DFT results

We ran VASP (PBE, half hole) on the H–Si(μ-S)Si–OCH3 surface dimer (strain ε = +2%) and found that its O 1s chemical shift is -0.38 eV and its 2p core-level shift (CLS) of the left silicon atom is 0.52 eV.